{"compound": "interstitial C near the interface of nitrided SiO2 on 4H-SiC(11-20)", "system": "in amorphous SiO2, 5.3 Å from interface 2, coordinated by 1 O and 1 Si in charge state +2 and by 1 O and 2 Si in charge state -1", "method": "HISS", "remark": "one site in one model; shallow levels aren't counted; includes a wider rearrangement of the stack", "equilibrium charge state for EF = E_VBM of 4H-SiC [e]": 2, "stable charge state for EF at the 4H-SiC conduction band minimum [e]": 0.00}